{"compound": "BeGa2Se4", "space_group": "I-4", "system": "temperature: 300", "method": "Boltzmann equation in PET-MAD, on a structure that the potential relaxed and DFT didn't", "MLIP-BTE fraction of phonon thermal conductivity arising from intermode tunneling at 300 K [%]": 0.42, "MLIP-BTE ratio of four-phonon to total scattering for heat-conducting modes at T = 300 K [%]": 4.4, "cutoff MFP giving half of the total lattice thermal conductivity at 300 K by the BTE with a machine-learned force field [nm]": 109.4, "κL along a at 300 K (MLIP, BTE) [W m-1 K-1]": 10.81, "MLIP-BTE κl ∥ b at 300 K [W m-1 K-1]": 10.81, "κL along c at 300 K (MLIP-BTE) [W m-1 K-1]": 12.41}
{"compound": "CaB2O4", "space_group": "Pbcn", "system": "temperature: 300", "method": "Boltzmann equation in PET-MAD, on a structure that the potential relaxed and DFT didn't", "MLIP-BTE fraction of phonon thermal conductivity arising from intermode tunneling at 300 K [%]": 10.85, "MLIP-BTE ratio of four-phonon to total scattering for heat-conducting modes at T = 300 K [%]": 16.1, "cutoff MFP giving half of the total lattice thermal conductivity at 300 K by the BTE with a machine-learned force field [nm]": 4.9, "κL along a at 300 K (MLIP, BTE) [W m-1 K-1]": 2.81, "MLIP-BTE κl ∥ b at 300 K [W m-1 K-1]": 8.04, "κL along c at 300 K (MLIP-BTE) [W m-1 K-1]": 2.02}
{"compound": "Cs3ScTe3", "space_group": "Cmce", "system": "temperature: 300", "method": "Boltzmann equation in PET-MAD, on a structure that the potential relaxed and DFT didn't", "MLIP-BTE fraction of phonon thermal conductivity arising from intermode tunneling at 300 K [%]": 43.77, "MLIP-BTE ratio of four-phonon to total scattering for heat-conducting modes at T = 300 K [%]": 15.0, "cutoff MFP giving half of the total lattice thermal conductivity at 300 K by the BTE with a machine-learned force field [nm]": 5.4, "κL along a at 300 K (MLIP, BTE) [W m-1 K-1]": 0.21, "MLIP-BTE κl ∥ b at 300 K [W m-1 K-1]": 0.17, "κL along c at 300 K (MLIP-BTE) [W m-1 K-1]": 0.26}
{"compound": "LaAlB2O6", "space_group": "R-3", "system": "temperature: 300", "method": "Boltzmann equation in PET-MAD, on a structure that the potential relaxed and DFT didn't", "MLIP-BTE fraction of phonon thermal conductivity arising from intermode tunneling at 300 K [%]": 18.00, "MLIP-BTE ratio of four-phonon to total scattering for heat-conducting modes at T = 300 K [%]": 12.0, "cutoff MFP giving half of the total lattice thermal conductivity at 300 K by the BTE with a machine-learned force field [nm]": 2.9, "κL along a at 300 K (MLIP, BTE) [W m-1 K-1]": 3.27, "MLIP-BTE κl ∥ b at 300 K [W m-1 K-1]": 3.27, "κL along c at 300 K (MLIP-BTE) [W m-1 K-1]": 2.05}